DFT results

[r2SCAN] Si: the Si(001) surface with 1 Ge and 2 Si added, structure 079a50: E − E_start = -1.32 eV
[the study of adsorption in BEEF-vdW (on RPBE's structures)] Mn4Cu3As4 (space group I-42m), (101) surface: BEEF-vdW ensemble spread in ΔE_ads(CH3) = 0.20 eV
[r2SCAN] PtRhF5 (space group C2/c): V/N = 13.5 Å3/atom
[our DFT code (PBE-D4)] ITW-type SiO2 with 12 CF2 bridges: bulk modulus K = 40.6 GPa, low-frequency dielectric constant = 3.80, mass density = 2.27 g/cm³
[r2SCAN+rVV10] cubic perovskite cesium lead bromide: formation energy per atom = -1.46 eV/atom
[r2SCAN] BaScPt2 (space group P21/m), (100) surface: electron work function = 1.70 eV
[our DFT code (PBEsol)] ZrO2: monoclinic ZrO2 with 3 O removed, in charge state +1, structure 75a8e4: E − E_start = 0.53 eV
[r2SCAN+rVV10] rhombohedral Ti3Au2C2 (space group R-3m, no. 166): net magnetic moment μ = 0.00 μB/atom
[HSE06] cubic Y2MgTe4 (space group Fd-3m, no. 227): calculated band gap E_g = 1.32 eV
[r2SCAN] orthorhombic SrZn2O3 (space group Immm, no. 71): mass density = 5.99 g/cm³, energy relative to competing phases = 33 meV atom⁻¹, cohesive energy of the solid = 4.27 eV/atom
[RPBE] orthorhombic PdPtAg (space group Imm2, no. 44), (013)-oriented surface: RPBE-calculated oxygen adsorption energy ΔE_O* = 1.14 eV, RPBE adsorption energy of OH = 0.77 eV, relative adsorption energy E_ad(O) − E_ad(OH) at the RPBE level = 0.37 eV
[PBE] hexagonal Th5Sn3 (space group P6_3/mcm, no. 193), (0001)-oriented surface, alternative slab cut: surface formation energy = 1.10 J/m2
[PBE] tetragonal BaIr2Al2 (space group P4/nmm, no. 129): mass density = 9.40 g/cm³, energy relative to competing phases = 146 meV atom⁻¹, cohesive energy of the solid = 5.28 eV/atom, DOS(E_F) = 0.48 per eV per atom
[an optimally tuned hybrid (PBE-based)] tetragonal bismuth phosphate (space group I4_1/a, no. 88): tuned SR EXX fraction = 28.3 %, ⟨r²⟩ − ⟨r⟩² of the Wannier function used for tuning = 0.90 Å²
[r2SCAN] delta-lanthanum metaborate: net magnetic moment μ = 0.00 μB/atom
[PBE] H2N-Si-CH2-Si-CH3 dimer configuration (strain ε = +2%): strain and steric energy = 0.76 eV per dimer
[VASP (PBEsol)] 4H-SiC with aluminum doping of 10^20.15 cm⁻³ for a growth temperature of 2175 °C and an anion share of 1 (remark: in holes, at the solubility limit): doping limit in cm⁻³ (log10) = 20.68
[r2SCAN] tetragonal GdY2Pd3 (space group P4/mmm, no. 123): net magnetic moment μ = 0.00 μB/atom
[r2SCAN+U] LiCrGeO4 (space group Pmc21): mass density = 4.88 g/cm³, energy relative to competing phases = 49 meV atom⁻¹; vs experiment: LiCrGeO4 (spinel, Fd-3m): density = 4.72 g/cm³ (X-ray density)
[r2SCAN] cubic MgNi2 (space group Fd-3m, no. 227): mass density = 6.14 g/cm³, energy relative to competing phases = -62 meV atom⁻¹, cohesive energy of the solid = 3.83 eV/atom, DOS(E_F) = 0.80 per eV per atom
[HSE06+D3] zinc-blende AlAs (space group F-43m): calculated band gap E_g = 2.04 eV; vs experiment: band gap = 2.13 eV (indirect)
[r2SCAN] trigonal K2Ca2Si2O7 (space group P-31m, no. 162): r2SCAN-calculated ε_inf = 2.80
[r2SCAN] monoclinic Sr2(CN2)Cl2 (space group C2/m, no. 12): stabilisation energy of the self-trapped hole relative to the delocalised hole = 0.67 eV, depth of the in-gap state of the self-trapped hole = 1.55 eV
[VASP (PBEsol)] WSe2 grown at 650 °C (anion share 0.3) with Nb at a doping level of 10^20.7 cm⁻³: log₁₀ of the hole density in cm⁻³ = 20.70, acceptor ionization energy = 0.0789 eV, dopant supersaturation = -0.135 eV
[our DFT code (r2SCAN)] as-grown diamond (C) with 10^19 cm⁻³ B doping (growth temperature 900 °C): log₁₀ of the hole density in cm⁻³ = 17.80, log10 of the solubility limit in cm⁻³ = 18.71, dopant supersaturation = 0.121 eV
[r2SCAN+rVV10] TiO(SO4) (space group C2/c), (100) surface: surface formation energy = 0.61 J/m2
[r2SCAN] LaSi2P2N7 (space group Pmn21): net magnetic moment μ = 0.00 μB/atom
[our DFT code (LDA)] CN-grafted germanium (111) with an applied strain of +1.2%: E_graft = 0.273 eV per site, ionization potential = 8.85 eV, electron affinity χ = 8.85 eV
[RPBE] Ni2OsIr2Pt (space group P4/mmm), (001) surface: RPBE-calculated nitrogen adsorption energy ΔE_N* = -0.29 eV, RPBE-calculated oxygen adsorption energy ΔE_O* = 0.31 eV, RPBE adsorption energy difference E_ads(N) − E_ads(O) = -0.60 eV
[r2SCAN] tetragonal Eu2NF2 (space group P4/nmm, no. 129) (remark: the magnetic order is undecided): largest local moment = 6.54 μB, saturation magnetisation μ_0M_s = 2.03 T, abs(P(E_F)) = 100 %, energy advantage of parallel spin alignment over the best alternative arrangement = 1 meV per magnetic atom
[PBE] VNi (space group P4/mmm), (100) surface, no spin: surface formation energy = 2.81 J/m2
[r2SCAN] zinc-blende BePo (space group F-43m): V/N = 25.3 Å3/atom